amorphous multicomponent oxide with In, Ga and Zn cations in a mole ratio of 1:4:1, Zn atom (bonded to 5 O; 3.55 Å from the defect) at interstitial H (charge +1; as a hydroxyl; nearest metals Ga at 2.3 Å, Zn at 2.4 Å, Zn at 2.4 Å, Ga at 2.7 Å and Ga at 3.0 Å) | HSE06 on r2SCAN geometries (remark: such values missed their lab check; a learned potential made the glass; the sign means little, as η is near 1) | quadrupole coupling C_Q of ⁶⁷Zn: -27.9 MHz
amorphous In-Zn mixed oxide with a molar In-to-Zn ratio of 1:2, Zn atom (bonded to 5 O; to 4 O without the defect; 3.96 Å from the defect) at an O vacancy (charge 0; the missing O was bonded to 1 In and 3 Zn; nearest metals Zn at 1.5 Å, Zn at 1.7 Å, Zn at 1.8 Å, In at 2.8 Å and In at 2.9 Å) | LAK on r2SCAN geometries (remark: such values missed their lab check; a learned potential made the glass) | quadrupole coupling C_Q of ⁶⁷Zn: -21.5 MHz
amorphous In-Zn mixed oxide with a molar In-to-Zn ratio of 1:3, Zn atom (bonded to 4 O at 1.98 to 2.03 Å), defect-free, quenched sample 7 | r2SCAN (remark: such values missed their lab check; a learned potential made the glass; the sign means little, as η is near 1) | quadrupole coupling C_Q of ⁶⁷Zn: 10.2 MHz | field-gradient asymmetry η: 0.93
amorphous Ga-Zn mixed oxide with a molar Ga-to-Zn ratio of 1:2, Zn atom (bonded to 4 O; 3.60 Å from the defect) at an O vacancy (charge +2; the missing O was bonded to 2 Ga and 1 Zn; nearest metals Zn at 2.8 Å, Ga at 2.9 Å, Ga at 3.0 Å, Zn at 3.0 Å and Ga at 3.3 Å) | r2SCAN (remark: such values missed their lab check; a learned potential made the glass; includes a lasting rearrangement of the glass; the sign means little, as η is near 1) | quadrupole coupling C_Q of ⁶⁷Zn: -19.9 MHz | field-gradient asymmetry η: 0.97
amorphous In-Zn mixed oxide with a molar In-to-Zn ratio of 1:1, Zn atom (bonded to 4 O at 1.91 to 2.21 Å), defect-free, quenched sample 5 | HSE06 on r2SCAN geometries (remark: such values missed their lab check; a learned potential made the glass) | quadrupole coupling C_Q of ⁶⁷Zn: 36.8 MHz
amorphous Ga-Zn oxide (Ga:Zn = 2:1), Zn atom (bonded to 4 O; 3.46 Å from the defect) at an O vacancy holding one H (charge +1; as H on metal; the missing O was bonded to 3 Ga; nearest metals Ga at 1.6 Å, Ga at 2.7 Å, Ga at 3.2 Å, Ga at 3.4 Å and Zn at 3.4 Å) | LAK on r2SCAN geometries (remark: such values missed their lab check; a learned potential made the glass) | quadrupole coupling C_Q of ⁶⁷Zn: 33.9 MHz
amorphous In-Zn mixed oxide with a molar In-to-Zn ratio of 1:5, Zn atom (bonded to 4 O; 3.39 Å from the defect) at an O vacancy holding one H (charge +1; as H on metal; the missing O was bonded to 2 In and 2 Zn; nearest metals Zn at 2.0 Å, In at 2.2 Å, Zn at 2.3 Å, In at 2.4 Å and In at 2.8 Å) | LAK on r2SCAN geometries (remark: such values missed their lab check; a learned potential made the glass) | quadrupole coupling C_Q of ⁶⁷Zn: 20.2 MHz
amorphous In-Zn mixed oxide with a molar In-to-Zn ratio of 2:1, Zn atom (bonded to 4 O at 1.91 to 2.03 Å), defect-free, quenched sample 6 | r2SCAN (remark: such values missed their lab check; a learned potential made the glass; the sign means little, as η is near 1) | quadrupole coupling C_Q of ⁶⁷Zn: -17.1 MHz | field-gradient asymmetry η: 0.99
amorphous Ga-Zn mixed oxide with a molar Ga-to-Zn ratio of 1:5, Zn atom (bonded to 3 O and 1 H; to 4 O without the defect; 1.71 Å from the defect) at interstitial H (charge -1; as H on metal; nearest metals Zn at 1.6 Å, Zn at 1.7 Å, Zn at 2.5 Å, Zn at 3.0 Å and Ga at 3.0 Å) | HSE06 on r2SCAN geometries (remark: such values missed their lab check; a learned potential made the glass; usually not the lowest form at this charge; includes a lasting rearrangement of the glass) | quadrupole coupling C_Q of ⁶⁷Zn: -15.8 MHz
amorphous multicomponent oxide with In, Ga and Zn cations in a mole ratio of 1:3:6, Zn atom (neighbours O at 1.98, 2.02 and 2.03 Å; H at 1.69 Å; nearest metal Zn at 2.86 Å; 1.69 Å from the defect) at an O vacancy holding one H (charge -1; as H on metal; the missing O was bonded to 1 Ga and 3 Zn; nearest metals Zn at 1.5 Å, Ga at 1.7 Å, Zn at 2.0 Å, Zn at 2.3 Å and Ga at 3.5 Å) | LAK on r2SCAN geometries (remark: such values missed their lab check; a learned potential made the glass; metals trap two of the electrons, and in HSE06 such forms are almost never as stable as charge +1) | quadrupole coupling C_Q of ⁶⁷Zn: 27.7 MHz | field-gradient asymmetry η: 0.31
amorphous multicomponent oxide with In, Ga and Zn cations in a mole ratio of 5:1:6, Zn atom (bonded to 4 O; 3.12 Å from the defect) at interstitial H (charge -1; as H on metal; nearest metals Zn at 1.7 Å, Zn at 1.9 Å, In at 2.3 Å, Zn at 2.5 Å and Zn at 3.1 Å) | r2SCAN (remark: such values missed their lab check; a learned potential made the glass; usually not the lowest form at this charge; includes a lasting rearrangement of the glass) | quadrupole coupling C_Q of ⁶⁷Zn: -14.2 MHz | field-gradient asymmetry η: 0.29
amorphous multicomponent oxide with In, Ga and Zn cations in a mole ratio of 2:1:3, Zn atom (bonded to 5 O at 1.95 to 2.18 Å), defect-free, quenched sample 5 | HSE06 on r2SCAN geometries (remark: such values missed their lab check; a learned potential made the glass) | quadrupole coupling C_Q of ⁶⁷Zn: -27.5 MHz